* Ca<sub>2</sub>Fe<sub>2</sub>Ge<sub>2</sub>N (C2/m), (010)-oriented surface, 5.9 Å thick: HSE06 hybrid DFT work function φ 3.87 eV
* WCo5 (P-62m), (10-10) surface, 7.5 Å film: GGA-PBEsol work function φ 4.66 eV